Calculated properties

monoclinic ZrRuSi [Cc], neutral missing Si atom (next to 3 Ru and 6 Zr), 36-atom cell, μ_i = μ_i(pure element) by HSE06 (remark: doubtful: it includes the strain energy of another functional's geometry) -> formation energy 4.28 eV
monoclinic Sc₂Hf₃NbN₆ [C2/m], neutral missing N atom (site 1 of 2), 36-atom cell, μ_i = μ_i(pure element) by vdW-DF2 (remark: doubtful: it includes the strain energy of another functional's geometry) -> formation energy 3.55 eV
tetragonal Fr₂AsCl₅ [I4mm], neutral missing Cl atom (site 1 of 2), 32-atom cell, μ_i = μ_i(pure element) by PBEsol -> formation energy 2.06 eV
trigonal Pb₆S₂Se₃Te [P-3m1], neutral Te-on-S antisite, 48-atom cell, μ_i = μ_i(pure element) by AM05 (remark: doubtful: it includes the strain energy of another functional's geometry) -> formation energy 0.32 eV
WPt6In [P4/mmm], neutral Pt vacancy (next to 4 In and 8 Pt), 32-atom cell, from the pure elements by AM05 (remark: doubtful: it includes the strain energy of another functional's geometry) -> formation energy 0.99 eV
tetragonal Sr₈BiSb₅ [I-4], neutral missing Sr atom (site 2 of 2), 28-atom cell, μ_i = μ_i(pure element) by PBEsol -> formation energy 3.40 eV
hexagonal Ca₂PtAl₃ [P6₃/mmc], neutral missing Ca atom, 36-atom cell, μ_i = μ_i(pure element) by PBEsol -> formation energy 2.03 eV
trigonal MgZn₃Se₃Te [P3m1], neutral interstitial Mg, 32-atom cell, μ_i = μ_i(pure element) by HSE06 -> formation energy 1.14 eV
monoclinic MgZn₃Si₂O₈ [C2], neutral missing Si atom, 28-atom cell, μ_i = μ_i(pure element) by PBEsol -> formation energy 14.78 eV
hexagonal TiMoB₄ [P6/mmm], neutral missing B atom, 24-atom cell, μ_i = μ_i(pure element) by rVV10 (remark: doubtful: it includes the strain energy of another functional's geometry) -> formation energy 0.53 eV
Ga3BAs4 [P3m1], neutral As vacancy (site 3 of 4), 32-atom cell, from the pure elements by r2SCAN -> formation energy 3.14 eV
monoclinic Mg₂AgInS₄ [Cm], neutral missing Mg atom (site 2 of 2), 32-atom cell, μ_i = μ_i(pure element) by r2SCAN -> formation energy 5.23 eV